Simulation summary

PET-OMat-S (machine-learned potential) run on Pd6ZrCaB (P4mm) finished: formation energy = -0.66 eV atom⁻¹
revPBE+D3(BJ) run on In3P2As (P3m1) finished: formation energy = -0.12 eV atom⁻¹